Computed values

Crystal & Case & Functional & Remark & Result \\
\hline
diffusive transport of sulfur along the Rh(111)/TiN(111) coincidence interface (TiN terminated by Ti) & 16:13 heterointerface supercell, azimuthal angle 13.9°, misfit strain of -0.4% and -0.4% accommodated in TiN & RPBE & the same calculation in r2SCAN missed its lab check; an idealized interface & relative energy of substitutional S, referenced to the most stable S state there 0.00 eV; substitutional sulfur–rhodium vacancy pair energy relative to the most stable sulfur state there 0.56 eV; relative energy of the S interstitial or interstitialcy, referenced to the most stable S state there 0.79 eV \\
sulfur interfacial diffusion at the coincidence-lattice interface of Rh(111) against N-terminated WC-type TaN(0001) & 16:13 heterointerface supercell, azimuthal angle 13.9°, misfit strain of 1.5% and 1.5% accommodated in TaN & PBEsol & the same calculation in r2SCAN missed its lab check; an idealized interface & relative energy of substitutional S, referenced to the most stable S state there 0.00 eV; substitutional sulfur–rhodium vacancy pair energy relative to the most stable sulfur state there 0.26 eV \\
S diffusion along the Σ13 (320)[001] symmetric tilt grain boundary in fcc Cu & - & PBEsol & the same calculation in r2SCAN missed its lab check & relative energy of substitutional S, referenced to the most stable S state there 0.00 eV; substitutional sulfur–copper vacancy pair energy relative to the most stable sulfur state there 0.17 eV; relative energy of the S interstitial or interstitialcy, referenced to the most stable S state there 0.22 eV \\
S diffusion in the Ir bulk & - & RPBE+D4 & the same calculation in r2SCAN missed its lab check & relative energy of substitutional S, referenced to the most stable S state there 0.00 eV; substitutional sulfur–iridium vacancy pair energy relative to the most stable sulfur state there 1.64 eV \\